{"compound": "Sc2C", "space_group": "P-3m1", "system": "(0001) slab", "method": "r2SCAN", "work function Φ [eV]": 3.77}
{"compound": "Cr5B3", "space_group": "I4/mcm", "system": "(102) surface, no spin", "method": "r2SCAN", "work function Φ [eV]": 4.66, "measured": "Cr5B3 (I4/mcm): work function = 2.74 eV (298 K)"}